NiAl2O4 (#74), O vacancy (Vac_{O}) diffusion, ion charge: -2, path: the easiest that leads in all three directions
functional: r2SCAN+U on a learned potential's paths
3D migration barrier: 0.87 eV

rhombohedral LaAlO3 (R-3c), La migration by the interstitial mechanism, charge: 3, path: the easiest that leads in all three directions
functional: r2SCAN on a learned potential's paths
3D migration barrier: 1.94 eV

Sc2RuAu (#123), interstitial Sc (Sc_{i}) diffusion, path: the easiest that leads in all three directions
functional: r2SCAN on a learned potential's paths
3D migration barrier: 0.32 eV

Sc4C3 (I-43d), Sc migration by the vacancy mechanism, charge: 3, path: the easiest that leads in all three directions
functional: r2SCAN on a learned potential's paths
3D migration barrier: 0.98 eV

rhombohedral YOF (#166), F vacancy (Vac_{F}) diffusion, ion charge: -1, path: the easiest that leads in all three directions
functional: r2SCAN on a learned potential's paths
3D migration barrier: 1.97 eV

tetragonal PbTiO3 (#99), O vacancy (Vac_{O}) diffusion, ion charge: -2, path: the easiest that leads in all three directions
functional: r2SCAN on a learned potential's paths
3D migration barrier: 1.42 eV

Ti3B4 (#71), B vacancy (Vac_{B}) diffusion, path: the easiest that leads in all three directions
functional: r2SCAN on a learned potential's paths
3D migration barrier: 6.25 eV

SrIn3 (#194), In vacancy (Vac_{In}) diffusion, path: the easiest that leads in all three directions
functional: r2SCAN on a learned potential's paths
3D migration barrier: 1.08 eV

ZrCoRu2B (P4/mmm), Ru migration by the interstitial mechanism, path: the easiest that leads in all three directions
functional: r2SCAN on a learned potential's paths
3D migration barrier: 1.04 eV

TiMoAl6 (#123), interstitial Al (Al_{i}) diffusion, path: the easiest that leads in all three directions
functional: r2SCAN on a learned potential's paths
3D migration barrier: 1.55 eV

stannite Cu2CdSiTe4, interstitial Cu (Cu_{i}) diffusion, ion charge: 1, path: the easiest that leads in all three directions
functional: r2SCAN+rVV10 on a learned potential's paths
3D migration barrier: 0.36 eV

Cs2MnVS4 (#70), Cs vacancy (Va_{Cs}) diffusion, ion charge: 1, path: the easiest that leads in all three directions
functional: r2SCAN+rVV10 on a learned potential's paths
3D migration barrier: 0.74 eV